Calculations on a Cl-for-S substitution (Cl<sub>S</sub>) in RbBS<sub>3</sub> (space group No. 14) (site 4e at 0.06 0.7 0.87) with r2SCAN with HSE06 band edges (remark: further charges may be stable) yield a (+1/-1) charge transition level above the VBM of 1.50 eV and a (+1/-1) charge transition level below the CBM of 1.97 eV.
Calculations on the S-S pair (S<sub>N</sub>–S<sub>N</sub>) in w-AlN with PBE0 yield a (+2/+1) charge transition level above the VBM of 5.16 eV, a (+1/0) charge transition level above the VBM of 5.46 eV and a (0/-1) charge transition level above the VBM of 5.95 eV.